Relaxed structures from a DFT study of these cases:
- (cyclopentadienyl)tris(dimethylamido)hafnium adsorbed on a full inhibitor layer of butyltrihydroxysilane (bound by Si(nBu)(OH)3 → SiC4H11O3* + ½ H2; 5.4 per nm²) on bare W(110)
- the reaction [C4H11O3Si]H* + HfCp(NMe2)3 → [C4H11O3Si]Hf(C5H5)(NMe2)2* + HNMe2 (HfCp(NMe2)3 = (cyclopentadienyl)tris(dimethylamido)hafnium) at a full inhibitor layer of butyltrihydroxysilane (bound by Si(nBu)(OH)3 → SiC4H11O3* + ½ H2; 5.4 per nm²) on bare W(110)
- the reaction HfCp(NMe2)3 → C11H22HfN3* + H* (by C-H scission; HfCp(NMe2)3 = (cyclopentadienyl)tris(dimethylamido)hafnium) at a full inhibitor layer of butyltrihydroxysilane (bound by Si(nBu)(OH)3 → SiC4H11O3* + ½ H2; 5.4 per nm²) on bare W(110)
- the reaction HfCp(NMe2)3 → Hf(C5H5)(NMe2)2* + NMe2* (HfCp(NMe2)3 = (cyclopentadienyl)tris(dimethylamido)hafnium) at a full inhibitor layer of butyltrihydroxysilane (bound by Si(nBu)(OH)3 → SiC4H11O3* + ½ H2; 5.4 per nm²) on bare W(110)
- (cyclopentadienyl)tris(dimethylamido)hafnium adsorbed on a full inhibitor layer of butyltrihydroxysilane (bound by Si(nBu)(OH)3 → SiC4H11O3* + ½ H2; 5.4 per nm²), less one molecule per cell, on bare W(110)
- the reaction [C4H10O3Si]H* + HfCp(NMe2)3 → [C4H10O3Si]Hf(C5H5)(NMe2)2* + HNMe2 (HfCp(NMe2)3 = (cyclopentadienyl)tris(dimethylamido)hafnium) at a full inhibitor layer of butyltrihydroxysilane (bound by Si(nBu)(OH)3 → SiC4H11O3* + ½ H2; 5.4 per nm²), less one molecule per cell, on bare W(110)
- the reaction HfCp(NMe2)3 → C11H22HfN3* + H* (by C-H scission; HfCp(NMe2)3 = (cyclopentadienyl)tris(dimethylamido)hafnium) at a full inhibitor layer of butyltrihydroxysilane (bound by Si(nBu)(OH)3 → SiC4H11O3* + ½ H2; 5.4 per nm²), less one molecule per cell, on bare W(110)
- the reaction HfCp(NMe2)3 → Hf(C5H5)(NMe2)2* + NMe2* (HfCp(NMe2)3 = (cyclopentadienyl)tris(dimethylamido)hafnium) at a full inhibitor layer of butyltrihydroxysilane (bound by Si(nBu)(OH)3 → SiC4H11O3* + ½ H2; 5.4 per nm²), less one molecule per cell, on bare W(110)

They can include metastable forms and reference structures, such as a clean host or a free molecule. Learned potentials proposed many of the starting structures, and made any amorphous part.

A slab (C43H111HfN3O24Si8W84), relaxed in r2SCAN+rVV10 with the first 42 atoms held:
274
Lattice="12.9382 0 0 -5.9863 11.47 0 0 0 35" pbc="T T F"
W 3.862 0.273 6
W 11.586 0.819 6
W 6.373 1.365 6
W 1.159 1.912 6
W 8.883 2.458 6
W 3.669 3.004 6
W -1.545 3.55 6
W 6.179 4.096 6
W 0.965 4.643 6
W 8.69 5.189 6
W 3.476 5.735 6
W -1.738 6.281 6
W 5.986 6.827 6
W 0.772 7.374 6
W 8.497 7.92 6
W 3.283 8.466 6
W -1.931 9.012 6
W 5.793 9.558 6
W 0.579 10.104 6
W -4.635 10.651 6
W 3.09 11.197 6
W 0 0 8.235
W 7.724 0.546 8.235
W 2.51 1.092 8.235
W 10.235 1.639 8.235
W 5.021 2.185 8.235
W -0.193 2.731 8.235
W 7.531 3.277 8.235
W 2.317 3.823 8.235
W 10.042 4.37 8.235
W 4.828 4.916 8.235
W -0.386 5.462 8.235
W 7.338 6.008 8.235
W 2.124 6.554 8.235
W -3.09 7.101 8.235
W 4.635 7.647 8.235
W -0.579 8.193 8.235
W 7.145 8.739 8.235
W 1.931 9.285 8.235
W -3.283 9.832 8.235
W 4.441 10.378 8.235
W -0.772 10.924 8.235
W 3.281 8.473 10.437
W 3.858 0.248 10.477
W 11.592 0.827 10.456
W 6.383 1.361 10.469
W 1.17 1.914 10.463
W 8.886 2.469 10.462
W 3.67 2.991 10.458
W -1.541 3.562 10.462
W 6.186 4.095 10.473
W 0.966 4.644 10.465
W 8.686 5.184 10.473
W 3.48 5.731 10.452
W -1.746 6.286 10.481
W 5.987 6.823 10.458
W 0.762 7.378 10.458
W 8.5 7.924 10.497
W -1.94 9.007 10.486
W 5.795 9.558 10.46
W 0.567 10.103 10.47
W -4.626 10.649 10.481
W 3.09 11.203 10.468
W 7.764 0.56 12.635
W 10.267 1.669 12.644
W 5.019 2.136 12.616
W -0.158 2.73 12.631
W 10.048 4.373 12.648
W 4.835 4.89 12.625
W 2.135 6.578 12.602
W 4.607 7.651 12.641
W 7.093 8.767 12.645
W 1.929 9.293 12.649
W 4.43 10.411 12.629
W 6.946 11.469 12.631
W 2.507 1.1 12.68
W 7.513 3.296 12.712
W 2.332 3.839 12.678
W -0.349 5.443 12.671
W 7.275 6.025 12.683
W -3.113 7.097 12.692
W -0.579 8.152 12.669
W -0.755 10.882 12.68
W -3.308 9.823 12.792
O 4.518 7.504 14.725
O 1.972 9.375 14.719
O 2.458 1.317 14.809
O 4.923 2.07 14.834
O -0.135 2.542 14.84
O 7.299 3.208 14.827
O 2.391 4.02 14.831
O 7.061 6.254 14.8
O 2.24 6.665 14.776
O -3.589 9.816 14.819
O 10.419 1.752 14.889
O 10.076 4.244 14.883
O 4.869 4.658 14.934
O 0.031 5.322 14.866
H 8.363 6.744 14.937
H 3.217 6.998 14.943
O -0.325 8.151 14.911
O 4.182 10.498 14.896
O -0.394 10.752 14.914
O 8.016 0.699 14.982
H 7.725 1.665 15.046
H 3.939 1.991 14.984
H -1.092 2.209 14.989
H 3.879 4.403 15.004
O -3.528 6.81 15.046
O 6.74 8.784 14.994
H 3.394 9.847 14.964
H -5.098 10.732 14.959
O -5.781 11.459 14.973
H 10.079 3.251 15.08
H 6.12 9.532 15.066
H -1.2 8.186 15.346
Si 0.962 1.431 15.398
Si 5.812 3.36 15.418
Si 1.595 5.296 15.409
Si 5.983 7.325 15.377
Si 0.554 9.482 15.444
Si 9.597 0.492 15.472
H -0.619 5.762 15.461
H -1.044 11.123 15.554
Si 9.783 5.473 15.906
H 3.203 0.457 15.996
Si -3.197 9.833 16.367
O -1.735 6.031 16.568
O -2.414 11.269 16.64
O -2.04 8.753 16.822
H -2.26 7.817 16.914
C 1.078 1.708 17.237
H 3.677 2.856 17.164
H 7.718 5.354 17.155
C 5.761 7.049 17.208
C 9.752 0.27 17.313
H 1.857 2.468 17.343
C 5.811 3.134 17.264
C 1.775 5.419 17.272
H 5.328 6.041 17.284
C 0.77 9.523 17.298
H 6.192 2.113 17.399
H -0.619 3.028 17.374
H 8.678 3.932 17.421
C 8.736 5.022 17.358
H -1.385 5.595 17.353
H 2.635 6.096 17.396
H 7.978 8.558 17.405
H 7.488 10.228 17.369
H 3.928 8.181 17.465
H 1.806 9.221 17.501
H 4.806 11.412 17.454
H 7.119 0.154 17.568
H 2.123 4.452 17.638
C -4.592 9.576 17.57
H 3.177 10.851 17.571
H 1.482 0.82 17.73
H 6.732 6.983 17.71
H 0.134 8.751 17.731
H -0.547 11.18 17.721
H 6.507 3.792 17.781
H 0.155 6.773 17.801
H 12.003 1.397 17.914
C -0.186 2.19 17.938
C 4.416 3.243 17.872
H 4.178 4.302 18.011
C 4.885 8.03 17.983
H 5.367 9.015 18.012
C 0.466 10.863 17.977
H 10.006 2.293 18.051
H 8.378 1.676 18.235
C 0.659 5.891 18.202
C 9.435 1.391 18.302
H -0.084 5.082 18.287
H -3.487 6.687 18.565
C 9.259 5.61 18.673
H 10.235 5.163 18.916
H 4.382 1.442 19.04
C -4.125 9.726 19.021
C 4.237 2.517 19.202
H -3.226 9.121 19.187
H -3.811 10.761 19.204
C 0.024 2.613 19.391
H 0.738 3.443 19.431
H 4.028 6.632 19.371
C 4.625 7.552 19.411
H 3.195 2.637 19.525
C 0.584 10.822 19.5
C 1.132 6.205 19.616
H 1.68 7.153 19.599
C 9.759 0.977 19.736
H 7.409 5.941 19.721
H -0.733 9.112 19.723
H 10.826 0.743 19.794
H -0.921 3.006 19.785
H 3.007 8.933 19.808
H 6.824 9.85 19.831
H 1.522 10.335 19.782
H 6.628 0.376 19.889
H 1.851 5.441 19.932
C 8.357 5.416 19.883
H 5.578 7.27 19.871
H 7.541 8.259 19.923
H 9.238 0.042 19.955
H 6.218 2.858 20.007
H 8.1 4.357 19.984
C 7.762 9.325 20.047
H -1.511 10.66 20.023
H 1.554 1.227 20.071
H -0.079 0.587 20.168
C -0.582 10.101 20.162
C 0.519 1.493 20.293
C 5.174 3.017 20.29
H -0.792 6.963 20.277
C 3.934 8.593 20.276
H 4.57 9.471 20.411
H 5.044 4.091 20.465
H 9.877 2.976 20.578
C -0.014 6.273 20.614
H -0.474 5.289 20.738
C 9.399 2.015 20.785
H 8.319 2.185 20.814
H -3.554 6.952 21.007
C 9.045 5.922 21.144
H 5.007 2.505 21.241
H -0.423 9.967 21.234
H 0.468 1.781 21.345
H 3.681 8.206 21.267
H 2.389 3.407 21.442
H 9.928 5.319 21.372
C -4.744 9.603 21.48
H 0.326 6.601 21.598
H -4.613 10.675 21.646
H -3.788 9.122 21.704
H 9.709 1.7 21.784
H 3.438 5.835 21.817
H 8.392 5.899 22.014
H 7.097 3.898 22.208
H 6.073 6.183 22.221
H 7.461 9.238 22.203
C 2.244 4.027 22.314
H 4.132 0.349 22.404
H 2.703 1.387 22.374
C 2.797 5.311 22.51
C 3.4 0.875 23.037
C 6.836 3.816 23.273
C 5.916 6.014 23.3
H 6.655 2.761 23.487
C 1.484 3.694 23.463
H 2.843 0.1 23.585
H 0.952 2.769 23.628
N 5.674 4.62 23.601
H 5.08 6.64 23.618
H 7.718 4.135 23.849
C 2.388 5.772 23.782
H 6.814 6.383 23.818
N 4.048 1.799 23.942
H 5.736 0.549 24.235
Hf 3.908 3.821 24.236
H 2.651 6.717 24.236
C 1.573 4.772 24.371
C 4.956 1.067 24.814
H 1.115 4.824 25.347
H 4.421 0.299 25.395
H 5.448 1.738 25.521
N 4.13 3.972 26.26
H 5.806 5.221 26.349
H 2.474 2.707 26.547
C 5.078 4.758 27.017
C 3.167 3.326 27.126
H 4.585 5.555 27.595
H 2.569 4.05 27.702
H 5.628 4.135 27.74
H 3.662 2.663 27.853

A slab (C43H111HfN3O24Si8W84), relaxed in r2SCAN+rVV10 with the first 42 atoms held:
274
Lattice="12.9382 0 0 -5.9863 11.47 0 0 0 35" pbc="T T F"
W 3.862 0.273 6
W 11.586 0.819 6
W 6.373 1.365 6
W 1.159 1.912 6
W 8.883 2.458 6
W 3.669 3.004 6
W -1.545 3.55 6
W 6.179 4.096 6
W 0.965 4.643 6
W 8.69 5.189 6
W 3.476 5.735 6
W -1.738 6.281 6
W 5.986 6.827 6
W 0.772 7.374 6
W 8.497 7.92 6
W 3.283 8.466 6
W -1.931 9.012 6
W 5.793 9.558 6
W 0.579 10.104 6
W -4.635 10.651 6
W 3.09 11.197 6
W 0 0 8.235
W 7.724 0.546 8.235
W 2.51 1.092 8.235
W 10.235 1.639 8.235
W 5.021 2.185 8.235
W -0.193 2.731 8.235
W 7.531 3.277 8.235
W 2.317 3.823 8.235
W 10.042 4.37 8.235
W 4.828 4.916 8.235
W -0.386 5.462 8.235
W 7.338 6.008 8.235
W 2.124 6.554 8.235
W -3.09 7.101 8.235
W 4.635 7.647 8.235
W -0.579 8.193 8.235
W 7.145 8.739 8.235
W 1.931 9.285 8.235
W -3.283 9.832 8.235
W 4.441 10.378 8.235
W -0.772 10.924 8.235
W 3.28 8.473 10.44
W 3.853 0.248 10.464
W 11.595 0.827 10.457
W 6.385 1.362 10.465
W 1.169 1.916 10.463
W 8.888 2.469 10.461
W 3.671 2.994 10.456
W -1.541 3.564 10.466
W 6.185 4.093 10.466
W 0.966 4.647 10.465
W 8.687 5.186 10.479
W 3.478 5.733 10.452
W -1.75 6.288 10.488
W 5.986 6.823 10.456
W 0.758 7.377 10.464
W 8.504 7.926 10.499
W -1.944 8.999 10.491
W 5.795 9.559 10.461
W 0.571 10.097 10.464
W -4.627 10.648 10.484
W 3.093 11.203 10.468
W 0.002 0.001 12.64
W 7.771 0.568 12.624
W 10.28 1.662 12.646
W 5.025 2.139 12.602
W -0.147 2.73 12.633
W 4.835 4.886 12.626
W 7.277 6.022 12.644
W 2.13 6.586 12.608
W 4.609 7.647 12.636
W 7.095 8.765 12.644
W 4.433 10.407 12.632
W -0.768 10.884 12.633
W 2.519 1.104 12.674
W 7.51 3.294 12.712
W 2.336 3.842 12.675
W 10.05 4.36 12.66
W -0.353 5.455 12.679
W -3.114 7.084 12.737
W -0.599 8.163 12.695
W 1.92 9.295 12.656
W -3.322 9.818 12.798
O 4.513 7.498 14.71
O 1.936 9.434 14.745
O 2.522 1.308 14.794
O 7.275 3.201 14.827
O 2.398 4.027 14.821
O 0.023 5.363 14.815
O 2.229 6.672 14.801
O -3.645 9.894 14.831
O -0.477 10.862 14.814
O 10.452 1.716 14.87
O 4.932 2.009 14.892
O -0.072 2.543 14.851
O 10.08 4.168 14.878
O 4.848 4.63 14.904
O 7.046 6.269 14.877
O -0.373 8.307 14.948
O 4.175 10.483 14.891
H -5.002 10.759 14.937
O 0.264 0.003 14.965
O 8.021 0.723 14.978
H 7.756 1.704 15.033
H 3.919 1.893 14.999
H -1.013 2.202 15.007
H 3.844 4.388 14.98
H 8.027 6.562 15.018
O -3.443 6.694 15.041
H 3.2 6.991 14.96
O 6.75 8.792 15.017
H 3.37 9.851 14.963
H 5.552 0.314 15.132
H 10.128 3.173 15.067
H 6.192 9.587 15.098
Si 1.039 1.43 15.417
Si 5.787 3.349 15.424
Si 1.571 5.291 15.393
Si 5.942 7.386 15.42
Si 0.501 9.644 15.425
Si 9.607 0.482 15.467
H -0.66 5.516 15.527
H -1.218 8.28 15.472
Si 9.836 5.383 15.933
H -2.858 7.713 15.964
H 3.478 0.243 16.18
Si -3.301 9.736 16.395
O -2.378 8.372 16.585
O -1.628 5.602 16.681
O -2.472 11.058 16.896
H 7.703 5.427 17.083
C 1.476 5.302 17.246
H 5.098 6.118 17.228
H -1.565 6.431 17.174
C 5.609 7.091 17.22
C 9.771 0.276 17.305
C 1.162 1.711 17.251
H 1.877 2.538 17.348
C 5.849 3.325 17.275
C 8.686 5.04 17.339
H 0.258 7.106 17.309
H 3.829 8.326 17.324
C 0.526 9.874 17.271
H 5.543 0.323 17.385
H 7.287 0.406 17.382
H -0.676 2.834 17.397
H 8.562 3.956 17.421
H 7.788 8.531 17.44
H 7.421 10.242 17.413
H 4.815 11.39 17.436
H 0.79 4.488 17.498
H 6.599 2.582 17.568
H 6.262 4.282 17.595
C -4.712 9.52 17.594
H 3.171 10.882 17.59
H 1.655 0.857 17.721
H 3.761 3.716 17.661
H 2.442 5.011 17.67
H -0.323 9.312 17.672
H 1.424 9.39 17.668
H 6.524 6.947 17.802
C 0.456 11.318 17.777
H 4.219 2.054 17.948
C 0.995 6.585 17.929
C 4.72 8.113 17.93
H 12.151 1.19 17.986
C -0.138 2.068 17.969
H 10.142 2.29 18.017
H 1.828 7.289 18.013
H 5.254 9.065 18.032
C 4.564 3.088 18.06
H 8.477 1.787 18.175
C 9.509 1.432 18.269
H 9.358 6.687 18.592
C 9.159 5.609 18.681
H 10.12 5.152 18.949
C -4.218 9.641 19.04
H -0.311 5.488 19.225
H 3.711 6.7 19.197
H -3.397 8.932 19.216
H -3.779 10.631 19.195
C 0.407 6.312 19.313
C 4.31 7.613 19.31
H -1.125 7.841 19.324
C 0.429 11.426 19.303
C 0.051 2.572 19.401
H 0.771 3.394 19.389
H 4.307 0.379 19.542
C 4.778 3.416 19.534
H 6.729 0.964 19.599
H 5.158 4.444 19.594
H 7.256 5.94 19.646
H 2.668 8.995 19.607
H -1.293 10.142 19.636
C 9.761 1.021 19.716
H 1.173 10.744 19.73
H 10.808 0.717 19.811
H -0.892 3.002 19.757
C 8.183 5.384 19.832
H 9.17 0.128 19.934
H 5.582 2.778 19.918
H 7.898 4.328 19.859
H 5.211 7.308 19.851
C -0.285 7.51 19.943
H 6.777 10.048 19.858
C -0.938 11.136 19.908
H 1.416 1.004 20.016
H 1.204 5.947 19.973
H 7.27 8.375 20.003
H 2.772 3.99 20.117
H 0.394 8.358 20.053
C 3.554 8.637 20.139
C 7.637 9.406 20.086
H 3.111 2.268 20.285
H 4.185 9.505 20.347
C 0.52 1.509 20.38
C 3.54 3.263 20.398
H -0.241 0.743 20.537
H 9.953 3.038 20.496
C 9.435 2.104 20.73
H 8.364 2.318 20.74
H -0.681 7.268 20.932
H -0.914 11.195 21
H 9.06 6.863 21.145
H 3.231 8.221 21.096
C 8.785 5.805 21.165
H 0.76 1.942 21.354
H 9.696 5.237 21.374
H 4.992 5.356 21.437
H 3.763 3.406 21.458
C -4.812 9.68 21.502
H -4.431 10.699 21.59
H 9.721 1.809 21.742
H -3.998 9.005 21.778
H 8.101 5.653 22.003
H 5.735 2.269 22.23
H 6.715 3.746 22.221
H 6.516 7.408 22.228
H 7.328 9.561 22.239
C 4.779 6.022 22.257
C 5.578 7.11 22.671
C 6.391 2.906 22.844
H 2.847 5.237 23.044
H 7.288 2.312 23.079
C 3.644 5.964 23.106
H 9.047 7.113 23.84
C 4.946 7.721 23.778
C 3.75 7.015 24.045
N 5.733 3.364 24.05
H 9.353 4.737 24.206
H 4.538 1.631 24.277
H 5.31 8.574 24.333
H 7.59 7.921 24.444
Hf 5.641 5.349 24.523
C 8.291 7.112 24.642
N 7.617 5.834 24.733
C 5.267 2.241 24.834
H 3.051 7.232 24.839
C 8.594 4.788 25.002
H 6.098 1.572 25.108
H 8.111 3.813 25.078
H 8.819 7.348 25.578
H 4.796 2.584 25.755
H 2.996 4.774 25.837
H 9.128 4.979 25.945
N 4.958 5.246 26.438
C 3.567 4.994 26.743
H 3.089 5.852 27.243
H 3.455 4.128 27.413
H 6.766 5.683 27.403
C 5.719 5.494 27.645
H 5.333 6.365 28.197
H 5.674 4.634 28.329

A slab (C32H88O24Si8W84), relaxed in r2SCAN+rVV10 with the first 42 atoms held:
236
Lattice="12.9382 0 0 -5.9863 11.47 0 0 0 30" pbc="T T F"
W 3.862 0.273 6
W 11.586 0.819 6
W 6.373 1.365 6
W 1.159 1.912 6
W 8.883 2.458 6
W 3.669 3.004 6
W -1.545 3.55 6
W 6.179 4.096 6
W 0.965 4.643 6
W 8.69 5.189 6
W 3.476 5.735 6
W -1.738 6.281 6
W 5.986 6.827 6
W 0.772 7.374 6
W 8.497 7.92 6
W 3.283 8.466 6
W -1.931 9.012 6
W 5.793 9.558 6
W 0.579 10.104 6
W -4.635 10.651 6
W 3.09 11.197 6
W 0 0 8.235
W 7.724 0.546 8.235
W 2.51 1.092 8.235
W 10.235 1.639 8.235
W 5.021 2.185 8.235
W -0.193 2.731 8.235
W 7.531 3.277 8.235
W 2.317 3.823 8.235
W 10.042 4.37 8.235
W 4.828 4.916 8.235
W -0.386 5.462 8.235
W 7.338 6.008 8.235
W 2.124 6.554 8.235
W -3.09 7.101 8.235
W 4.635 7.647 8.235
W -0.579 8.193 8.235
W 7.145 8.739 8.235
W 1.931 9.285 8.235
W -3.283 9.832 8.235
W 4.441 10.378 8.235
W -0.772 10.924 8.235
W 3.28 8.473 10.44
W 3.853 0.248 10.464
W 11.595 0.827 10.457
W 6.385 1.363 10.466
W 1.169 1.916 10.462
W 8.888 2.47 10.462
W 3.672 2.994 10.456
W -1.541 3.564 10.465
W 6.186 4.093 10.468
W 0.966 4.647 10.464
W 8.686 5.186 10.479
W 3.478 5.732 10.453
W -1.75 6.288 10.487
W 5.986 6.823 10.457
W 0.758 7.377 10.464
W 8.503 7.926 10.499
W -1.943 8.999 10.49
W 5.795 9.559 10.462
W 0.571 10.097 10.464
W -4.627 10.648 10.484
W 3.093 11.204 10.468
W 0.001 0.001 12.64
W 7.771 0.568 12.625
W 10.28 1.661 12.646
W 5.027 2.14 12.603
W -0.147 2.73 12.632
W 4.835 4.885 12.628
W 7.277 6.022 12.645
W 2.13 6.585 12.608
W 4.609 7.647 12.637
W 7.094 8.765 12.645
W 4.433 10.407 12.632
W -0.768 10.885 12.632
W 2.519 1.104 12.672
W 7.509 3.294 12.714
W 2.337 3.842 12.675
W 10.052 4.36 12.659
W -0.352 5.455 12.678
W -3.114 7.086 12.736
W -0.599 8.163 12.695
W 1.92 9.295 12.655
W -3.323 9.819 12.797
O 4.513 7.497 14.713
O 1.935 9.433 14.746
O 2.523 1.307 14.79
O -0.072 2.545 14.85
O 7.271 3.199 14.832
O 2.397 4.025 14.821
O 0.023 5.364 14.811
O 2.229 6.671 14.8
O -3.644 9.896 14.827
O -0.479 10.863 14.812
O 10.452 1.717 14.872
O 4.931 2.007 14.899
O 10.09 4.17 14.873
O 4.85 4.627 14.911
O 7.045 6.271 14.88
O -0.375 8.307 14.947
O 4.173 10.485 14.893
H -5.005 10.762 14.935
O 0.264 0.006 14.964
O 8.022 0.723 14.979
H 7.754 1.704 15.035
H 3.917 1.891 15.001
H -1.012 2.202 15.007
H 3.847 4.385 14.984
H 8.025 6.565 15.019
O -3.442 6.696 15.035
H 3.2 6.99 14.96
O 6.746 8.792 15.02
H 3.368 9.853 14.963
H 5.546 0.315 15.13
H 10.133 3.174 15.064
H 6.188 9.587 15.1
Si 1.041 1.433 15.414
Si 5.785 3.345 15.438
Si 1.57 5.289 15.39
Si 5.94 7.386 15.426
Si 0.5 9.645 15.424
Si 9.607 0.483 15.47
H -0.658 5.526 15.525
H -1.221 8.282 15.469
Si 9.844 5.386 15.926
H -2.862 7.716 15.959
H 3.476 0.247 16.186
Si -3.304 9.739 16.392
O -2.381 8.374 16.581
O -1.622 5.613 16.675
O -2.474 11.058 16.898
H 7.715 5.418 17.072
C 1.17 1.713 17.247
C 1.475 5.305 17.243
H 5.105 6.102 17.224
H -1.566 6.444 17.168
C 5.612 7.078 17.228
C 9.77 0.274 17.309
H 1.886 2.54 17.345
C 5.857 3.329 17.291
C 8.699 5.03 17.327
H 0.261 7.112 17.292
C 0.519 9.88 17.269
H 5.54 0.333 17.367
H 7.285 0.41 17.377
H -0.665 2.841 17.406
H 8.575 3.946 17.398
H 3.833 8.31 17.356
H 7.785 8.528 17.417
H 7.412 10.238 17.403
H 4.814 11.383 17.438
H 0.795 4.486 17.498
H 6.597 2.575 17.583
H 6.295 4.281 17.592
C -4.72 9.518 17.583
H 3.168 10.88 17.589
H 1.662 0.858 17.714
H 3.778 3.755 17.685
H 2.444 5.021 17.665
H -0.332 9.321 17.669
H 1.415 9.396 17.672
H 6.532 6.928 17.8
C 0.449 11.326 17.767
C 0.985 6.587 17.922
H 12.158 1.19 17.974
C -0.128 2.067 17.968
H 4.22 2.101 18.027
H 10.148 2.283 18.031
H 1.819 7.288 18.021
C 4.724 8.084 17.958
C 4.578 3.135 18.1
H 5.257 9.034 18.079
H 8.481 1.784 18.187
C 9.512 1.426 18.279
H 9.361 6.664 18.604
C 9.159 5.586 18.68
H 10.114 5.123 18.959
C -4.234 9.621 19.032
H -0.345 5.489 19.19
H 3.698 6.656 19.193
H -3.389 8.939 19.193
H -3.835 10.623 19.217
C 0.375 6.309 19.294
C 4.297 7.566 19.329
H -1.15 7.845 19.293
C 0.41 11.443 19.292
C 0.062 2.548 19.406
H 0.763 3.387 19.408
H 4.284 0.387 19.528
H 6.699 0.985 19.583
C 4.798 3.519 19.562
H 5.194 4.541 19.592
H 7.226 5.893 19.573
H 2.648 8.949 19.588
H -1.309 10.151 19.615
C 9.765 1.009 19.724
H 1.157 10.769 19.727
H 10.813 0.707 19.819
H -0.888 2.947 19.778
H 7.875 4.29 19.809
C 8.151 5.349 19.797
H 9.175 0.113 19.937
H 5.188 7.256 19.887
C -0.321 7.506 19.922
H 7.305 8.266 19.94
H 6.741 9.921 19.857
C -0.958 11.146 19.892
H 1.508 1.049 20.016
H 5.586 2.881 19.98
H 2.771 4.099 20.045
H 1.158 5.934 19.964
H 0.359 8.351 20.046
C 3.52 8.59 20.142
C 7.627 9.307 20.064
H -0.15 0.653 20.443
C 0.563 1.475 20.359
H 3.145 2.42 20.426
C 3.55 3.432 20.422
H 4.143 9.458 20.367
H 9.945 3.025 20.506
C 9.438 2.087 20.744
H 8.365 2.293 20.767
H -0.733 7.26 20.904
H -0.936 11.2 20.983
H 8.979 6.822 21.148
H 3.165 8.175 21.087
C 8.682 5.771 21.157
H 0.729 1.877 21.361
H 9.562 5.185 21.433
H 3.755 3.714 21.457
C -4.84 9.543 21.492
H -3.937 8.966 21.707
H -4.596 10.595 21.653
H 9.74 1.792 21.751
H 7.935 5.643 21.944
H 7.339 9.258 22.224
